Calculated properties

Within DD-RSH-CAM, tellurium on the sulfur site (Te_S) in ordered ZnSe0.25S0.75 [P-43m] (ordered alloy) is found to have a distance from the Te atom to its nearest neighbour, Se (charge +2) of 2.63 Å, a displacement of the Te atom from the lattice site (charge +2) of 0.55 Å, a distance from the Te atom to its nearest neighbour, Zn (charge +1) of 2.61 Å, a displacement of the Te atom from the lattice site (charge +1) of 0.06 Å, a distance from the Te atom to its nearest neighbour, Zn (charge 0) of 2.58 Å and a displacement of the Te atom from the lattice site (charge 0) of 0.00 Å.